Calculated properties

Calculations on Pt₇Cu intermetallic (Fm3̄m) (+2% uniaxial strain along [111]) with r2SCAN meta-GGA yield a density of states within about 0.2 eV of the Fermi level of 1.194 states/eV per atom, an energy relative to the unstrained cell of 4.422 meV/atom and a uniaxial stress, positive in tension of 4.848 GPa.

Calculations on zirconium niobium indium carbide (Zr₃NbIn₂C₂) (P3m1) with N12 yield an energy of formation of -0.7 eV/atom.

Calculations on PSb₃Ti (Pm) (+1% uniaxial strain along [010]) with optPBE-vdW yield a volume of 25 Å³/atom.

Calculations on lithium zinc aluminum selenide (LiZn₂AlSe₄) (I4̄) (on the lattice of LiCd2AlSe4) with r2SCAN meta-GGA yield a bulk modulus of 31 GPa.